{"formula": "amorphous In-Ga-Zn-O (In:Ga:Zn = 2:3:1)", "case": "O atom (bonded to 2 In and 1 Ga; 3.72 Å from the defect) at an O vacancy (charge +2; the missing O was bonded to 2 Ga and 1 Zn; nearest metals Ga at 1.7 Å, Ga at 2.3 Å, Zn at 2.5 Å, Ga at 3.4 Å and Zn at 3.7 Å)", "xc": "HSE06 on r2SCAN geometries", "remark": "such values missed their lab check; a learned potential made the glass; includes a lasting rearrangement of the glass", "¹⁷O QCC (C_Q) [MHz]": 5.06}
{"formula": "hexagonal La2O3", "sg": "P-3m1", "case": "interstitial H next to interstitial O, charge +1, at a 6-fold site of O, C1 symmetry, local vibrational mode: the highest of 4, mainly a stretch of O-H", "xc": "r2SCAN meta-GGA", "fraction of the mode's kinetic energy localized on the defect's H atom": 0.94, "fractional contribution to the kinetic energy of the mode from one oxygen atom located 0.97 Å from the defect hydrogen": 0.06, "vibration angle of the defect's H atom with respect to the c-axis [°]": 40}
{"formula": "bare Au(111) surface", "case": "ordered monolayer of the carboxylic acid C12H22O2 (R-COOH → RCOO* + ½ H2, R = undec-10-enyl), 4.58 molecules per square nanometre, with 1 in the computational cell", "xc": "optB88-vdW on rev-vdW-DF2 geometries", "remark": "this kind of calculation missed its lab check; such changes were mostly too negative; noisy by about 0.05 eV; without the herringbone reconstruction", "coating-induced work function change [eV]": -0.56}
{"formula": "an O vacancy with added H near the interface of monoclinic HfO2(001) on amorphous SiO2", "case": "2.0 Å into the amorphous SiO2 from interface 1", "xc": "r2SCAN meta-GGA", "remark": "one site in one model; one charge is only metastable; the passivant doesn't stay bonded at the defect; includes a wider rearrangement of the stack; the same calculation in HSE06 missed its lab check", "height of the +2/+1 charge-state transition level above the valence band maximum of monoclinic HfO2 [eV]": -0.26}
{"formula": "amorphous In-Ga-Zn-O (In:Ga:Zn = 1:1:4)", "case": "Zn atom (bonded to 4 O and 1 H; to 4 O without the defect; 1.70 Å from the defect) at an O vacancy with one H 4.2 Å away (charge -1; as H on metal; the missing O was bonded to 4 Zn; the metals nearest to the vacant site are Zn at 1.5 Å, Zn at 1.7 Å, In at 2.1 Å, Zn at 2.7 Å and Zn at 3.3 Å)", "xc": "HSE06 on r2SCAN geometries", "remark": "such values missed their lab check; a learned potential made the glass; it may ionize in a larger cell; metals trap two of the electrons, and in HSE06 such forms are almost never as stable as charge +1", "⁶⁷Zn quadrupole coupling constant (C_Q) [MHz]": 8.6}
{"formula": "alpha-quartz SiO2", "case": "interstitial F atom, total magnetic moment 1 μB for q = 0 and 0 μB for q = -1", "xc": "HISS", "remark": "this method missed its lab check", "(-1/0) thermodynamic transition level above the valence band edge [eV]": 2.72, "(-1/0) thermodynamic transition level below the conduction band edge [eV]": 6.25}
{"formula": "diamond cubic Si", "sg": "Fd-3m", "case": "interstitial Ta atom, defect conc. 1E20/cm3, q = +2, 3 unpaired e⁻, excl. free-carrier scattering", "xc": "PBEsol (partly with r2SCAN force constants) + T-matrix and Boltzmann transport", "remark": "the same calculation in r2SCAN missed its lab check on dopants that give free carriers; leaves out scattering by the defect's spin or reorientation", "mean inverse phonon lifetime at 1 THz from defect-induced force-constant changes alone [ns⁻¹]": 0.016, "mean inverse phonon lifetime at 1.5 THz from defect-induced force-constant changes alone [ns⁻¹]": 0.11, "mean inverse phonon lifetime at 2 THz from defect-induced force-constant changes alone [ns⁻¹]": 0.52, "mean inverse phonon lifetime at 3 THz from defect-induced force-constant changes alone [ns⁻¹]": 33, "mean inverse phonon lifetime at 4 THz from defect-induced force-constant changes alone [ns⁻¹]": 120, "mean inverse phonon lifetime at 6 THz from defect-induced force-constant changes alone [ns⁻¹]": 190}
{"formula": "reaction HF* → F* + H* on Al-terminated Al3Ta(110) precovered with 17.2 F per nm²", "case": "supercell area of 1.4 nm²", "xc": "RPBE//rev-vdW-DF2", "remark": "not checked against measurements; the surface itself rearranges; the layer rearranges into a lower form than its reference; the layer has a lower arrangement that the search missed; may include a further rebuilding of the surface; the layer is metastable", "reaction energy for separately adsorbed reactants and products [eV]": -0.70}
{"formula": "crystalline Si3Ge (P-4m2) with 7.5×10²⁰ cm⁻³ of Mn impurities at 6.25% Ge-site occupancy", "case": "ordered alloy, neutral dopants in a periodic supercell, undoped r2SCAN lattice parameters, without SOC", "xc": "r2SCAN meta-GGA", "remark": "not checked against measurements; the valence band edge is ill-defined", "calculated ⟨E⟩ − Ev of the majority-spin impurity band in the bandgap [eV]": 0.40, "calculated in-gap impurity band minimum above the VBM (majority spin) [eV]": 0.18, "calculated top of the majority-spin in-gap impurity band relative to the VBM [eV]": 0.70, "fractional occupancy f of the majority-spin impurity band within the gap [%]": 2, "Mn contribution to the majority-spin impurity band in the band gap [%]": 27, "contribution of the atoms neighboring Mn to the majority-spin in-gap impurity band [%]": 23}
{"formula": "gaseous Mo(vtms)(CO)4", "case": "name: tetracarbonyl(vinyltrimethylsilane)molybdenum", "xc": "B2GP-PLYP-D3(BJ)//ωB97X-D3(BJ)", "remark": "not checked against measurements; a structure keeps a stray imaginary mode", "ionisation energy (vertical) [eV]": 7.80, "ionization energy (adiabatic) [eV]": 7.56, "VEA [eV]": 0.58, "adiabatic EA [eV]": 1.54}
{"formula": "Pd substituting for one Nb atom at a depth of 4.1 Å in Si-terminated NbSi2(10-12)", "xc": "rev-vdW-DF2", "remark": "this method missed its lab check on pure metals", "E_f(Pd_Nb) with respect to solid Pd and Nb [eV]": 1.73}
{"formula": "hydroxylated monoclinic HfO2(-111) slab carrying 2.3 bridging and 2.3 terminal OH groups per square nanometer", "case": "band of the bend of OH bonded to Hf (one mode per cell) at the reacting site before the step O-H* + MoOCl4 → O-MoOCl3* + HCl, 1.3 nm² surface cell", "xc": "r2SCAN+rVV10", "remark": "such values missed their lab check in r2SCAN+rVV10; other bonds also changed, which the equation doesn't show", "ω_harm [cm^-1]": 693}
{"formula": "tungstenite (WS2)", "sg": "P63/mmc", "case": "N–N complex (N(S)–N(S)), 2H polytype, at the measured lattice, charge 0, Cs symmetry, local vibrational mode: the 4th highest of 8, shared by the defect's N and N", "xc": "r2SCAN meta-GGA", "harmonic vibrational wavenumber [cm^-1]": 593, "harmonic frequency with ¹⁵N substituted for ¹⁴N at both N atoms of the defect [cm^-1]": 574}
{"formula": "Ru(C2H5)Cp(CO)2 adsorbed on Ru(10-11)", "xc": "optB88-vdW//rev-vdW-DF2", "remark": "the same calculation in rev-vdW-DF2 missed its lab check on binding energies; some starts fell apart, so it may be short-lived", "ΔG_ads (harmonic approximation, 400 °C, 10 Pa) [eV]": -1.13}
{"formula": "gaseous SnClBr", "case": "name: bromochlorotin", "xc": "binary-encounter-Bethe (BEB) theory on G0W0 levels//ωB97X-D3(BJ)", "remark": "not checked against measurements", "total EI cross section (10 eV) [Å²]": 0.0118, "total EI cross section (12 eV) [Å²]": 0.773, "total EI cross section (15 eV) [Å²]": 3.05, "total EI cross section (20 eV) [Å²]": 6.29, "total EI cross section (30 eV) [Å²]": 10.0, "total EI cross section (50 eV) [Å²]": 12.2}
{"formula": "gaseous Y(OH)(OiPr)2⁺", "case": "doublet, cation of: hydroxodiisopropoxoyttrium", "xc": "ωB97X-D3(BJ)", "lowest Hirshfeld spin population on one isopropoxo ligand": 0.01, "highest Hirshfeld spin population on one isopropoxo ligand": 0.97}
{"formula": "Co", "sg": "P63/mmc", "case": "under a constant hydrostatic pressure of 8 GPa, in shear on (0001) along [1-100], other stresses relaxed, stress and strain counted from the hydrostatic state", "xc": "r2SCAN meta-GGA", "remark": "not checked against measurements; this functional wrongly puts hcp cobalt above fcc, which may make its peak early", "ideal shear strength (ISS) taken as the first peak in true stress [GPa]": 4.44, "shear strain (engineering) at peak stress [%]": 8.3}
{"formula": "NaCl-type AlN with 12.5% Li and 25% Hf substitution on the cation sublattice", "case": "stress-free, Al30Hf12Li6N48 SQS supercell, one configuration", "xc": "DFT (PBEsol)", "remark": "the same calculation in r2SCAN+rVV10 missed its lab check", "energy relative to the wurtzite-type (B4) structure [meV per formula unit]": 4.5}
{"formula": "cubic TiSrO3", "case": "Li dopant on a Ti site, μi = μi(pure element) for every species", "xc": "r2SCAN with HSE06 band edges", "remark": "not checked against measurements", "energy of defect formation with the Fermi level at the gap centre [eV]": 7.00, "energetically most favorable charge state, Fermi level halfway between VBM and CBM [e]": -3}
{"formula": "aluminum adatom on free-standing single-layer 1T-SnS2", "xc": "HSE06 hybrid DFT", "remark": "the same atoms are lower as another defect; such sites, shapes and spins missed their lab check", "total spin moment, charge state +2 [μ_B]": 1, "Al–S bond length to the nearest neighbor (q = +2) [Å]": 2.21, "Bader partial charge on the Al atom, cell charge +2 [e]": 2.23, "total spin moment, charge state +1 [μ_B]": 0.0, "Al–S bond length to the nearest neighbor (q = +1) [Å]": 2.26, "Bader partial charge on the Al atom, cell charge +1 [e]": 2.24}
{"formula": "bare Cu(100)", "case": "reaction N2H4 → NH2* + NH2* (dissociative adsorption), 1.01 nm² cell", "xc": "RPBE//r2SCAN+rVV10", "remark": "r2SCAN+rVV10 missed its lab check on barriers", "activation energy with respect to the adsorbed reactant [eV]": 0.77, "transition state energy with respect to the isolated reactants [eV]": 0.56, "ΔE‡_rev [eV]": 2.04}
{"formula": "transition state of the gas-phase abstraction Cu(Me-amd) + O → Cu(CH3NC(CH2)NCH3) + OH", "case": "triplet path; Me-amd: N,N'-dimethylacetamidinate", "xc": "ωB97X-D3(BJ)", "magnitude of the imaginary wavenumber [cm^-1]": 2044, "additional inter-reactant Cu–O bond distance [Å]": 1.82, "Cu–O Mayer BO (additional inter-reactant bond)": 0.86, "total Hirshfeld charge of the reactant 1 fragment [e]": 0.44, "excess of spin-up over spin-down electrons on the first reactant's atoms": 1.38}
{"formula": "Ga2O3 with an amorphous structure", "case": "Ga atom (bonded to 5 O at 1.89 to 2.07 Å), defect-free quenched configuration #7", "xc": "LAK on r2SCAN geometries", "remark": "such values missed their lab check; a learned potential made the glass", "⁷¹Ga C_Q [MHz]": -17.3}
{"formula": "clean Mo(110) surface", "case": "gain peak (mostly the symmetric stretch of H bonded to Mo and Si) in the infrared difference spectrum (after less before, reacting groups only, field normal to the surface, 20 cm-1 line width) of the step SiH4 → SiH3* + H*, 1.1 nm² surface cell", "xc": "r2SCAN+rVV10", "remark": "not checked against measurements; the product may have lower forms", "height-matched single-line IR intensity gained per simulation cell [km/mol]": 20}
{"formula": "planar-constrained hexagonal h-AlN with 16.7% of the cations replaced by Mg and 16.7% by Si", "case": "in-plane cell vectors of the wurtzite phase's (0001) plane scaled by -2% biaxial strain, one special quasi-random Al32Mg8Si8N48 cell", "xc": "HSE06 on r2SCAN+rVV10 geometries", "remark": "this method missed its lab check", "calculated electronic band gap (counting any defect levels) [eV]": 4.3}
{"formula": "clean Al(111) surface", "case": "Cl atom (bonded to Al of the surface) of reacted Si2Cl6 (split into Cl5Si2 (on Al) and Cl (on Al)), coverage 0.91 × 10¹⁴ cm⁻²", "xc": "RPBE ΔSCF on r2SCAN+rVV10 geometries", "remark": "not checked against measurements; other products may be lower", "ΔBE(Cl 2p3/2) vs. Cl bonded to Si in Si2Cl6(g) (adsorbate-free surface work function Φ added) [eV]": -4.19}
{"formula": "In-Ga-O in the amorphous phase (In:Ga at. ratio 1:5)", "case": "O atom (bonded to 2 Ga; 2.85 Å from the defect) at an O vacancy holding one H (charge +1; as H on metal; the missing O was bonded to 1 In and 2 Ga; nearest metals Ga at 1.7 Å, Ga at 1.8 Å, In at 2.6 Å, Ga at 3.3 Å and In at 3.7 Å)", "xc": "HSE06 on r2SCAN geometries", "remark": "such values missed their lab check; a learned potential made the glass", "¹⁷O QCC (C_Q) [MHz]": -6.76}
{"formula": "GaN(0001) with three Cl for every four top Ga atoms", "case": "etch step *GaCl2 + *N + HF(g) + H2O(g) → *GaCl2-F + *N-H + H2O(g), where F is shared with Ga (HF splitting its H-F bond over GaCl2 and N, with H2O as the proton's relay), 1.05 nm² supercell", "xc": "RPBE//r2SCAN+rVV10", "remark": "not checked against measurements; a higher saddle may lie on the way; other bonds change too; the polar slab has an unscreened field; the product isn't quite the equation's; the saddle covers only a later part of the step; the saddle covers only part of the step", "activation energy of the reverse reaction, measured from the adsorbed products [eV]": 1.38}
{"formula": "amorphous In-Ga-Zn-O (In:Ga:Zn = 5:1:6)", "case": "Zn atom (bonded to 4 O at 1.97 to 2.01 Å), defect-free quenched configuration #6", "xc": "r2SCAN with semicore states", "remark": "such values missed their lab check; a learned potential made the glass", "⁶⁷Zn quadrupole coupling constant (C_Q) [MHz]": 16.2}
{"formula": "Cu on the Si site at the (103)[010] symmetric tilt grain boundary in C11b MoSi2", "case": "solute coverage of one atom per 0.99 nm²", "xc": "r2SCAN meta-GGA", "remark": "not checked against measurements", "Rice-Wang ΔW_sep per solute, most favorable free-surface site on either side of the fracture (< 0 embrittling) [eV]": 0.90, "change in work of separation per unit area (solute at its most stable site on either fracture surface) [J m⁻²]": 0.15, "segregation energy at the free surface for the solute in its preferred site on either fracture surface, zero at a substitutional site in bulk MoSi2 (negative = segregates) [eV]": -0.22}
{"formula": "rock-salt ZnO with 4.17% Zr substitution and 4.17% compensating cation vacancies (both per cation site)", "case": "stress-free, Zn44Zr2O48 SQS supercell, one configuration", "xc": "r2SCAN+rVV10", "remark": "this method missed its lab check", "energy relative to the wurtzite-type (B4) structure [meV per formula unit]": 74.2}
{"formula": "amorphous In-Ga-Zn-O (In:Ga:Zn = 1:3:2)", "case": "In atom (with a share of the trapped electrons; neighbours O at 2.15, 2.26, 2.30, 2.37 and 2.62 Å; nearest metal In at 2.90 Å; 2.84 Å from the defect) at interstitial H (charge -1; as a hydroxyl; nearest metals Zn at 2.6 Å, Zn at 2.7 Å, Ga at 2.7 Å, In at 2.8 Å and Ga at 2.9 Å)", "xc": "LAK on r2SCAN geometries", "remark": "such values missed their lab check, which had only other elements; a learned potential made the glass; metals trap two of the electrons, and in HSE06 such forms are almost never as stable as charge +1", "¹¹⁵In C_Q [MHz]": -320, "electric-field-gradient (EFG) asymmetry η": 0.65}